Within HSE06, the complex formed by a Ca dopant on an Al site and a Cl dopant on an O site (CaAl–ClO) in α-Al$_{2}$O$_{3}$ is found to have a net spin moment (charge +2) of 2 μB, a net spin moment (charge +1) of 1 μB and a net spin moment (charge 0) of 0 μB.
Within HSE06, the complex formed by a Li dopant on a Zn site and a N dopant on an O site (LiZn–NO) in InGaZnO$_{4}$ in P2/m (chemically ordered alloy) (remark: the host may rearrange around Li_Zn–N_O(+6); Li_Zn–N_O(+6) may not be converged) is found to have a net spin moment (charge +6) of 0 μB.
The complex formed by an O dopant on a N site and an interstitial H atom (O$_{\mathrm{N}}$–H$_{\mathrm{i}}$) in wurtzite AlN was studied in HSE06, where its net spin moment (charge +2) equals 0 μB and its net spin moment (charge 0) equals 0 μB.
S on O's site next to interstitial F in alpha-quartz SiO2 in P3221 was studied in HSE06 (remark: S_O–F_i(+3) can rearrange into a lower defect; S_O–F_i(+3) may not be converged; the host may rearrange around S_O–F_i(+3)), where its net spin moment (charge +3) equals 0 μB.
Within HSE06, the complex formed by a F dopant on an O site and an interstitial H atom (F$_{\mathrm{O}}$–H$_{\mathrm{i}}$) in β-Ga$_{2}$O$_{3}$ in C2/m is found to have a net spin moment (charge +2) of 0 μB and a net spin moment (charge 0) of 0 μB.
B on Si's site next to Mg on Si's site in 4H-SiC in P63mc was studied in HSE06 (remark: B_Si–Mg_Si can rearrange into a lower defect; another spin is within 0.1 eV), where its net spin moment (charge 0) equals 3 μB and its net spin moment (charge -1) equals 2 μB.
Within HSE06, the complex formed by a C dopant on a B site and N on the B site (CB–NB) in h-BN (remark: some electrons of C_B–N_B(-2) may be the host's own) is found to have a net spin moment (charge -2) of 1 μB.
The complex formed by a Mg dopant on an In site and a Zn dopant on an In site (MgIn–ZnIn) in cubic In$_{2}$O$_{3}$ was studied in HSE06 (remark: the host may rearrange around Mg_In–Zn_In(+1)), where its net spin moment (charge +1) equals 1 μB.
The complex formed by a W vacancy and an interstitial H atom (V$_{\mathrm{W}}$–H$_{\mathrm{i}}$) in 2H-WSe$_{2}$ was studied in HSE06, where its net spin moment (charge -2) equals 1 μB.
The complex formed by a Mg dopant on a Ga site and a Si dopant on a Ga site (MgGa–SiGa) in cubic GaAs was studied in HSE06, where its net spin moment (charge 0) equals 0 μB.
Within HSE06, the complex formed by an Al dopant on a Zr site and a La dopant on a Hf site (AlZr–LaHf) in ordered Hf$_{0.5}$Zr$_{0.5}$O$_{2}$ in Pc (chemically ordered alloy) is found to have a net spin moment (charge -2) of 0 μB.
Within HSE06, the complex formed by a Sc dopant on a Hf site and a Sr dopant on a Hf site (ScHf–SrHf) in monoclinic HfO$_{2}$ (remark: the host may rearrange around Sc_Hf–Sr_Hf(0)) is found to have a net spin moment (charge 0) of 1 μB.